crystal; space group; case; method; density of states within about 0.4 eV of the Fermi level [states/eV per atom]
B2 PdCu; Pm-3m; Si substituting for Cu, 6.25% Si; r2SCAN+SOC; 0.511
YNi3AuB; P-31m; C substituting for B, 1 in 6; HSE03; 0.360